We ran HSE06 on r²SCAN geometries on the 84 O atoms in non-crystalline In–Ga–Zn oxide with [In]:[Ga]:[Zn] = 1:1:4 (melt-quench model no. 5, without defects) (remark: such values missed their lab check; a learned potential made the glass) and found that its mean absolute C_Q(¹⁷O) (all sites) is 3.32 MHz, its mean absolute value of C_Q (e²qQ/h) for ¹⁷O at the 27 sites bound to 3 metal centres is 4.68 MHz and its mean absolute value of C_Q (e²qQ/h) for ¹⁷O at the 57 sites bound to 4 metal centres is 2.68 MHz.